{"formula": "InScMn2O6", "sg": "P-3m1", "case": "ε_biax = -3.6% in the (0001) plane", "xc": "PBEsol", "out-of-plane strain ε_⊥ for the (0001) orientation [%]": 3.433}
{"formula": "MnFeNi2", "sg": "Pmm2", "case": "under uniaxial strain of -3.6% in the [100] direction", "xc": "PBEsol", "remark": "doubtful", "cell volume per atom [Å³ per atom]": 10}
{"formula": "LiInOTe", "sg": "Pmm2", "xc": "PBEsol", "min. optical phonon freq. at Γ (imag. as negative) [cm-1]": 57.91}
{"formula": "ScSi2NbTe8", "sg": "Cm", "case": "under uniaxial strain of -1.5% in the [010] direction", "xc": "PBEsol", "cell volume per atom [Å³ per atom]": 27}
{"formula": "PbSnP2", "sg": "R3m", "xc": "PET-OMAD-S+D3(BJ) (machine-learned potential)", "cell volume per atom [Å³ per atom]": 28}
{"formula": "hcp palladium", "xc": "rev-vdW-DF2", "density of states N(E) averaged over approximately E_F ± 0.2 eV [states/eV per atom]": 2.423, "Fermi-surface average of v_F [10⁵ m/s]": 2.403}
{"formula": "ordered Al3Si0.5Ge0.5", "sg": "P-6m2", "case": "[1-100] axis strained by +3%, remaining dimensions unchanged", "xc": "PBE", "remark": "doubtful", "E_strained − E_unstrained [meV per atom]": 5.178}
{"formula": "HfSnS2Se2", "sg": "C2", "xc": "PBEsol", "unit-cell parameter a [Å]": 8.116, "lattice constant b [Å]": 10.58, "c-axis length [Å]": 5.709, "crystal density [g/cm^3]": 4.938, "mean NN distance [Å]": 2.435, "angle β between the conventional lattice vectors a and c [degrees]": 134.6}
{"formula": "ordered W0.25Mo0.75", "sg": "P2/m", "case": "ε_biax = +3% in the (001) plane", "xc": "PBEsol", "longest W bond length in the first coordination shell [Å]": 2.802, "out-of-plane strain ε_⊥ for the (001) orientation [%]": -2.492}
{"formula": "AlNbAs2Br2", "case": "nanosheet, under an in-plane biaxial strain of -0.8%", "xc": "HSE06@PBE", "calculated minimum vertical band gap [eV]": 1.347}
{"formula": "Sr2PbZrO6", "sg": "Fm-3m", "xc": "r2SCAN", "remark": "doubtful: it includes the strain energy of another functional's geometry", "enthalpy of formation [eV/atom]": -2.7}
{"formula": "CdAl2HfO6", "sg": "P-3m1", "case": "+1.5% biaxial strain in the (0001) plane", "xc": "PBEsol", "E_strained − E_unstrained [meV per atom]": 3.398, "average of the two in-plane principal stresses (tension taken as positive) [GPa]": 3.151}
{"formula": "W2MoO9", "sg": "Cmmm", "xc": "revTPSS", "remark": "doubtful: it includes the strain energy of another functional's geometry", "enthalpy of formation [eV/atom]": -1.9}
{"formula": "GeSi2C3", "sg": "P3m1", "xc": "rev-vdW-DF2", "density of states N(E) averaged over approximately E_F ± 0.2 eV [states/eV per atom]": 0.238}
{"formula": "Al3AsS3", "sg": "R3m", "xc": "PBEsol", "crystal density [g/cm^3]": 3.147, "mean NN distance [Å]": 2.454, "unit-cell parameter a [Å]": 7.655, "c-axis length [Å]": 7.861, "mean distance between the aluminum site and the 3 closest atoms [Å]": 2.503}
{"formula": "tungsten triselenide (WSe3)", "sg": "P4/nmm", "xc": "r2SCAN", "remark": "doubtful", "density of states N(E) averaged over approximately E_F ± 0.2 eV [states/eV per atom]": 0.290}